Formula, Symmetry, System, Method, Remark, Average DOS within approximately ±0.4 eV of the Fermi level [states/eV per atom]
orthorhombic CaIrS₃, "Cmcm, No. 63", -, PBE, doubtful, 0.602
rhombohedral CuInSn₂O₆, "R3, No. 146", "neutral vacant indium site, supercell of 40 atoms", PBE, -, 0.352
In2Ga4PSb5, Pm, -, r2SCAN+SOC, -, 0.055
tetragonal TaRuN, "P4/nmm, No. 129", -, MS2, -, 0.544
Ca3NbO4, Pm-3m, "Na substituting for Ca, 1 in 12", r2SCAN+SOC, -, 0.388
L12 Ag₃In, -, "neutral interstitial hydrogen atom, supercell of 32 atoms", PBEsol, "doubtful: the k-mesh, or the interpolation on it, may be too coarse", 0.283
orthorhombic NbMo₃S₈, "Pmm2, No. 25", "neutral vacant sulfur site (site 2 of 4), supercell of 24 atoms", PBE+D3(BJ), -, 0.333
epsilon-AuSn₂, -, -, PBE, -, 0.397
hexagonal ReRuB₄, "P6̄m2, No. 187", "neutral vacant ruthenium site, supercell of 24 atoms", r2SCAN+rVV10, -, 0.255
monoclinic ordered Hf₀.₅Ti₀.₅SiGe, "P2, No. 3", -, r2SCAN, -, 0.320
cubic Cr₃Ir, "Pm3̄n, No. 223", -, r2SCAN+rVV10, -, 1.331
SnSi2Ge3, P3m1, -, PBEsol, -, 0.063
trigonal NbWS₃Se, "P3m1, No. 156", "arsenic-for-selenium substitution, doped with 25% arsenic", optB88-vdW, doubtful, 0.525
tetragonal Hf₂Ge, "I4/mcm, No. 140", -, PBE, -, 0.427
monoclinic ordered Ba₀.₅Sr₀.₅Al₃.₅Ga₀.₅, "Cm, No. 8", -, r2SCAN, -, 0.251
Cu6GaSn, P-6m2, "neutral H interstitial, 24-atom cell", SCAN, -, 0.274